DFT results

With HSE06, we obtain for NaLiMg4In2Se8 (Pm) an optical transition energy (median) of 6.795 eV.

With M05, we obtain for a neutral In-on-Al antisite (In_Al) (site 2 of 2) in ordered In₀.₅Al₀.₅N (R3m) (32 atoms per supercell) a calculated widest band gap in the vicinity of the Fermi level of 2.541 eV and a calculated gap between the highest occupied and lowest unoccupied levels of 2.541 eV. When In0.5Al0.5N (alloy, wurtzite, P63mc) is measured, the optical gap is 2.56 eV (film, sputtered on sapphire, degenerate n-type 10^20-10^21 cm-3, Burstein-Moss shifted).

Calculations on ordered Cd₀.₂₅Hg₀.₇₅S₀.₅Se₀.₅ (Amm2) with r2SCAN yield an average volume per atom of 28 A^3/atom.

With revTPSS, we obtain for Br replacing O (Br_O) (next to 2 Li and 1 Ta) in lithium tantalate (Cmcm) (site fraction 1/18) a total spin moment m_s of the cell of 1 μB and a maximum local spin moment of 0.311 μB.